Calculated properties

Compound & Symmetry & Theory & Electron effective mass [electron masses] \\
\hline
Mg₂SiTe₄ & I-42m, #121 & r2SCAN+D4 & 0.63 \\